4H-CSi (P6₃mc), Coᵢ defect, N↑ − N↓ equivalent to 2 μB at q = +1 and 1 μB at q = 0, higher-lying local minimum at q = 0 by DD-r2SCAN (remark: one charge is never the lowest (negative U); one vibration describes it poorly; from an extrapolated curve; such barriers missed their lab check, and real ones can be far lower) => classical electron trapping barrier from configuration-coordinate potential energy curves, defect charge +1 before capture 0.02 eV, Marcus barrier for electron capture in charge state +1 0.01 eV, Marcus-theory energy barrier to hole capture, initial charge 0 0.58 eV
beta-Si3N4 (P63/m), vanadium (V, which isn't a vacancy) on Si's site, net spin 1 μB at charge 0 and 2 μB at charge -1 by r²SCAN (remark: from an extrapolated curve; such barriers missed their lab check, and real ones can be far lower) => classical hole capture barrier at charge -1 from the configuration coordinate diagram 1.05 eV
low quartz (O₂Si), V_{O} defect, N↑ − N↓ equivalent to 1 μB at q = +1 and 0 μB at q = 0, higher-lying local minimum at q = +1 by DD-r2SCAN (remark: one charge is never the lowest (negative U); from an extrapolated curve; such barriers missed their lab check, and real ones can be far lower) => classical hole capture barrier at charge 0 from the configuration coordinate diagram 0.34 eV
baddeleyite-type HfO₂, C_{O} defect, O site, CN = 3 (Hf), d_avg = 2.08 Å, M = 1 μB (q = +1), 0 μB (q = 0), metastable at q = 0 by DD-r2SCAN (remark: it has rearranged away from the named sites; one charge is never the lowest (negative U); the carrier changes its orbital on the way; such barriers missed their lab check, and real ones can be far lower) => classical electron trapping barrier from configuration-coordinate potential energy curves, defect charge +1 before capture 0.77 eV, Marcus barrier for electron capture in charge state +1 0.23 eV